Calculated properties

wurtzite Zn0.67Mg0.33O with Be on 8.33% of the cation sites, stress-free, one quasi-random Zn28Mg16Be4O48 cell by HSE06 (remark: this method missed its lab check) => calculated band gap Eg (counting any defect levels) 3.49 eV
CSi in #216, Pb_Si at the (111) extrinsic stacking fault, charge 0 by PBEsol on r2SCAN geometries (remark: not checked against measurements) => ΔE_seg (site adjacent to the fault plane, nearest position, negative = segregation favored) 0.056 eV, E_seg at the most stable site near the fault, negative for binding -0.042 eV